isolated Cl atom on a free-standing pristine graphene sheet, at the point of landing | r2SCAN+rVV10 (remark: within the noise) | ω_max of the guest (harmonic, fixed sheet): 80 cm-1 | 2nd highest harmonic vibrational frequency of the guest (sheet fixed): 13 cm-1 | harmonic vibrational frequency of the guest, 3rd highest, sheet atoms fixed, negative = imaginary: -18 cm-1
one S atom on free-standing graphene with a four-atom hole (one C and its three neighbours), at the transition state for passing through | r2SCAN+rVV10 (remark: bonds of the sheet break open) | ω_max of the guest (harmonic, fixed sheet): 633 cm-1 | 2nd highest harmonic vibrational frequency of the guest (sheet fixed): 521 cm-1
one Br atom on free-standing graphene with a six-carbon vacancy (one hexagon) functionalized with 6 H atoms, one per rim carbon, activated complex for permeation | r2SCAN+rVV10 (remark: within the noise) | harmonic vibrational frequency of the guest, 3rd highest, sheet atoms fixed, negative = imaginary: -95 cm-1
one F atom on free-standing graphene with a divacancy rebuilt as three pentagons and three heptagons, at the point of landing | r2SCAN+rVV10 | ω_max of the guest (harmonic, fixed sheet): 578 cm-1 | 2nd highest harmonic vibrational frequency of the guest (sheet fixed): 266 cm-1 | 3rd highest harmonic vibrational frequency of the guest (sheet fixed): 234 cm-1
single Ar atom on a pristine freestanding 1H-WSe2 monolayer, activated complex for permeation | r2SCAN+rVV10 (remark: bonds of the sheet break open; new bonds form within the sheet) | ω_max of the guest (harmonic, fixed sheet): 389 cm-1 | 2nd highest harmonic vibrational frequency of the guest (sheet fixed): 198 cm-1 | real wavenumber along the path with the sheet held still: 134 cm-1
single F atom on freestanding pristine hexagonal 2L-SiO2, at the point of landing | r2SCAN+rVV10 | ω_max of the guest (harmonic, fixed sheet): 726 cm-1 | 2nd highest harmonic vibrational frequency of the guest (sheet fixed): 236 cm-1 | 3rd highest harmonic vibrational frequency of the guest (sheet fixed): 227 cm-1
single O2 molecule on suspended graphene with a two-atom vacancy surrounded by 4 N dopants substituting the rim carbons, activated complex for permeation | r2SCAN+rVV10 (remark: the gas bonds to the opening on its way, and may stay there; the molecule splits and forms again on the way; the molecule can also react with the sheet; within the noise) | 5th highest harmonic frequency from the guest-only partial Hessian: 88 cm-1
single Cl atom on a pristine freestanding 1H-MoS2 monolayer, at the point of landing | r2SCAN+rVV10 | ω_max of the guest (harmonic, fixed sheet): 165 cm-1
one B atom on free-standing monolayer h-BN with a six-atom pore (one ring) whose 6 edge atoms are each terminated by one H, activated complex for permeation | r2SCAN+rVV10 (remark: bonds of the sheet break open; changing places with one of the sheet's atoms may be far easier) | ω_max of the guest (harmonic, fixed sheet): 870 cm-1 | 2nd highest harmonic vibrational frequency of the guest (sheet fixed): 577 cm-1 | 3rd highest harmonic vibrational frequency of the guest (sheet fixed): 497 cm-1
N/graphene (single atom, free-standing sheet, C₆-ring vacancy with its 6 edge atoms replaced by O), at the point of landing | r2SCAN+rVV10 | ω_max of the guest (harmonic, fixed sheet): 1056 cm-1 | 2nd highest harmonic vibrational frequency of the guest (sheet fixed): 782 cm-1 | 3rd highest harmonic vibrational frequency of the guest (sheet fixed): 437 cm-1
one Se atom on free-standing graphene with a four-atom hole (one C and its three neighbours), activated complex for permeation | r2SCAN+rVV10 (remark: bonds of the sheet break open) | ω_max of the guest (harmonic, fixed sheet): 383 cm-1 | 2nd highest harmonic vibrational frequency of the guest (sheet fixed): 321 cm-1